{"compound": "monoclinic HfO2", "space_group": "P21/c", "system": "S on O's site next to Zr on Hf's site, charge 0, on the O site with 3 Hf at 2.04 to 2.14 Å", "method": "r2SCAN meta-GGA", "remark": "such values missed their lab check", "initial-state shift in O 1s core-electron binding energy (ΔCEBE) from its perfect-crystal value, for a single atom 3.3 Å from the defect center [eV]": -0.01, "average change in oxygen 1s binding energy from its perfect-crystal value for 2 atoms 3.5 Å from the defect center (initial-state approximation) [eV]": -0.10, "initial-state shift in O 1s core-electron binding energy (ΔCEBE) from its perfect-crystal value, for a single atom 3.7 Å from the defect center [eV]": 0.13, "initial-state shift in O 1s core-electron binding energy (ΔCEBE) from its perfect-crystal value, for a single atom 3.8 Å from the defect center [eV]": 0.14, "initial-state O 1s BE shift vs. pristine bulk (one atom at 3.9 Å from the defect center, lower-valued of 2 distinct environments there) [eV]": -0.19, "O 1s BE(defective) − BE(pristine), initial state only, single atom, higher-valued of 2 kinds of site at 3.9 Å from the defect centre [eV]": 0.02}
{"compound": "beta-Ga2O3", "system": "point defect Ag_Ga, charge state -2, at the Ga site coordinated by 6 O at 1.94–2.07 Å", "method": "r2SCAN meta-GGA", "remark": "such values missed their lab check", "initial-state shift in O 1s core-electron binding energy (ΔCEBE) from its perfect-crystal value, for a single atom 2.2 Å from the defect center [eV]": -1.54, "average change in oxygen 1s binding energy from its perfect-crystal value for 2 atoms 2.3 Å from the defect center (initial-state approximation) [eV]": -1.40, "initial-state shift in O 1s core-electron binding energy (ΔCEBE) from its perfect-crystal value, for a single atom 2.4 Å from the defect center [eV]": -1.30, "average change in oxygen 1s binding energy from its perfect-crystal value for 2 atoms 2.5 Å from the defect center (initial-state approximation) [eV]": -1.29, "initial-state shift in O 1s core-electron binding energy (ΔCEBE) from its perfect-crystal value, for a single atom 3.0 Å from the defect center [eV]": -0.33, "initial-state shift in O 1s core-electron binding energy (ΔCEBE) from its perfect-crystal value, for a single atom 3.4 Å from the defect center [eV]": -0.53}
{"compound": "baddeleyite (ZrO2)", "system": "(F_i + Ti_Zr) complex, q = -1", "method": "r2SCAN meta-GGA", "remark": "such values missed their lab check", "initial-state shift in O 1s core-electron binding energy (ΔCEBE) from its perfect-crystal value, for a single atom 4.7 Å from the defect center [eV]": -0.24}
{"compound": "α-quartz SiO2", "space_group": "P3_221, No. 154", "system": "(K_i + Hf_Si) complex, q = +1", "method": "r2SCAN meta-GGA", "remark": "such values missed their lab check", "initial-state shift in O 1s core-electron binding energy (ΔCEBE) from its perfect-crystal value, for a single atom 4.4 Å from the defect center [eV]": 1.14, "initial-state shift in O 1s core-electron binding energy (ΔCEBE) from its perfect-crystal value, for a single atom 5.0 Å from the defect center [eV]": 0.92}
{"compound": "hexagonal La2O3", "system": "(Zr_La + Ge_La) complex, q = +2", "method": "r2SCAN meta-GGA", "remark": "such values missed their lab check", "initial-state shift in O 1s core-electron binding energy (ΔCEBE) from its perfect-crystal value, for a single atom 0.9 Å from the defect center [eV]": 1.11, "initial-state shift in O 1s core-electron binding energy (ΔCEBE) from its perfect-crystal value, for a single atom 2.2 Å from the defect center [eV]": 0.96, "average change in oxygen 1s binding energy from its perfect-crystal value for 2 atoms 2.6 Å from the defect center (initial-state approximation) [eV]": 0.43, "initial-state ΔE_B(O 1s) w.r.t. perfect crystal (avg. of 2 atoms at r = 3.0 Å from defect center, lower-valued of 2 site types at this r) [eV]": 0.49, "initial-state ΔE_B(O 1s) w.r.t. perfect crystal (avg. of 2 atoms at r = 3.0 Å from defect center, higher-valued of 2 site types at this r) [eV]": 1.14, "initial-state shift in O 1s core-electron binding energy (ΔCEBE) from its perfect-crystal value, for a single atom 3.8 Å from the defect center [eV]": 0.74}
{"compound": "ordered Hf0.5Zr0.5O2", "space_group": "Pc, No. 7", "system": "(Si_Hf + Al_Hf) complex, polar orthorhombic, layer-by-layer Hf/Zr ordering on (001), defect charge -1", "method": "r2SCAN meta-GGA", "remark": "such values missed their lab check", "oxygen 1s initial-state core-level shift (CLS) in binding energy with respect to the pristine crystal, for the one atom with the highest value among 3 inequivalent types 2.8 Å from the center of the defect [eV]": 0.16, "initial-state shift in O 1s core-electron binding energy (ΔCEBE) from its perfect-crystal value, for a single atom 3.2 Å from the defect center [eV]": -0.38, "initial-state shift in O 1s core-electron binding energy (ΔCEBE) from its perfect-crystal value, for a single atom 3.4 Å from the defect center [eV]": -0.16, "initial-state shift in O 1s core-electron binding energy (ΔCEBE) from its perfect-crystal value, for a single atom 3.5 Å from the defect center [eV]": -0.55, "initial-state shift in O 1s core-electron binding energy (ΔCEBE) from its perfect-crystal value, for a single atom 4.4 Å from the defect center [eV]": -0.73, "initial-state shift in O 1s core-electron binding energy (ΔCEBE) from its perfect-crystal value, for a single atom 4.8 Å from the defect center [eV]": -0.67}
{"compound": "rhombohedral LaAlO3", "system": "(H_i + v_Al) complex, q = -2", "method": "r2SCAN meta-GGA", "remark": "such values missed their lab check", "initial-state shift in O 1s core-electron binding energy (ΔCEBE) from its perfect-crystal value, for a single atom 1.4 Å from the defect center [eV]": 0.88, "average change in oxygen 1s binding energy from its perfect-crystal value for 2 atoms 2.0 Å from the defect center (initial-state approximation) [eV]": -0.86, "average change in oxygen 1s binding energy from its perfect-crystal value for 2 atoms 2.1 Å from the defect center (initial-state approximation) [eV]": -0.93, "initial-state shift in O 1s core-electron binding energy (ΔCEBE) from its perfect-crystal value, for a single atom 2.5 Å from the defect center [eV]": -0.87}
{"compound": "cubic In2O3", "system": "(Ti_In + N_O) complex, charge state +2, at the In site coordinated by 6 O at 2.13–2.23 Å", "method": "r2SCAN meta-GGA", "remark": "such values missed their lab check", "initial-state shift in O 1s core-electron binding energy (ΔCEBE) from its perfect-crystal value, for a single atom 1.5 Å from the defect center [eV]": 2.59, "initial-state shift in O 1s core-electron binding energy (ΔCEBE) from its perfect-crystal value, for a single atom 2.3 Å from the defect center [eV]": 1.14, "initial-state shift in O 1s core-electron binding energy (ΔCEBE) from its perfect-crystal value, for a single atom 2.4 Å from the defect center [eV]": 0.87, "initial-state shift in O 1s core-electron binding energy (ΔCEBE) from its perfect-crystal value, for a single atom 2.5 Å from the defect center [eV]": 0.86, "initial-state shift in O 1s core-electron binding energy (ΔCEBE) from its perfect-crystal value, for a single atom 2.8 Å from the defect center [eV]": 1.01, "initial-state shift in O 1s core-electron binding energy (ΔCEBE) from its perfect-crystal value, for a single atom 3.6 Å from the defect center [eV]": 0.87}
{"compound": "α-quartz GeO2", "system": "(Hf_Ge + F_O) complex, q = +1", "method": "r2SCAN meta-GGA", "remark": "such values missed their lab check", "initial-state shift in O 1s core-electron binding energy (ΔCEBE) from its perfect-crystal value, for a single atom 3.6 Å from the defect center [eV]": 1.72, "initial-state shift in O 1s core-electron binding energy (ΔCEBE) from its perfect-crystal value, for a single atom 3.8 Å from the defect center [eV]": 1.58, "initial-state O 1s BE shift vs. pristine bulk (one atom at 4.1 Å from the defect center, lower-valued of 2 distinct environments there) [eV]": 0.47, "O 1s BE(defective) − BE(pristine), initial state only, single atom, higher-valued of 2 kinds of site at 4.1 Å from the defect centre [eV]": 0.68, "initial-state shift in O 1s core-electron binding energy (ΔCEBE) from its perfect-crystal value, for a single atom 4.2 Å from the defect center [eV]": 0.37, "initial-state shift in O 1s core-electron binding energy (ΔCEBE) from its perfect-crystal value, for a single atom 4.3 Å from the defect center [eV]": 0.46}
{"compound": "rutile TiO2", "system": "point defect Au_Ti, q = +1", "method": "r2SCAN meta-GGA", "remark": "such values missed their lab check", "initial-state ΔE_B(O 1s) w.r.t. perfect crystal (avg. of 4 atoms at r = 2.0 Å from defect center, lower-valued of 2 site types at this r) [eV]": 0.61, "initial-state ΔE_B(O 1s) w.r.t. perfect crystal (avg. of 2 atoms at r = 2.0 Å from defect center, higher-valued of 2 site types at this r) [eV]": 0.67, "average change in oxygen 1s binding energy from its perfect-crystal value for 4 atoms 3.5 Å from the defect center (initial-state approximation) [eV]": -0.01, "average change in oxygen 1s binding energy from its perfect-crystal value for 3 atoms 3.6 Å from the defect center (initial-state approximation) [eV]": 0.00, "average change in oxygen 1s binding energy from its perfect-crystal value for 2 atoms 4.1 Å from the defect center (initial-state approximation) [eV]": -0.09}
{"compound": "α-Al2O3", "space_group": "R-3c", "system": "N on O's site next to Zr on Al's site, charge 0", "method": "r2SCAN meta-GGA", "remark": "such values missed their lab check", "initial-state shift in O 1s core-electron binding energy (ΔCEBE) from its perfect-crystal value, for a single atom 2.3 Å from the defect center [eV]": 0.04, "initial-state shift in O 1s core-electron binding energy (ΔCEBE) from its perfect-crystal value, for a single atom 2.4 Å from the defect center [eV]": 0.14, "average change in oxygen 1s binding energy from its perfect-crystal value for 2 atoms 2.5 Å from the defect center (initial-state approximation) [eV]": 0.33, "initial-state shift in O 1s core-electron binding energy (ΔCEBE) from its perfect-crystal value, for a single atom 2.7 Å from the defect center [eV]": -0.17, "initial-state shift in O 1s core-electron binding energy (ΔCEBE) from its perfect-crystal value, for a single atom 2.9 Å from the defect center [eV]": 0.01, "initial-state shift in O 1s core-electron binding energy (ΔCEBE) from its perfect-crystal value, for a single atom 3.0 Å from the defect center [eV]": -0.08}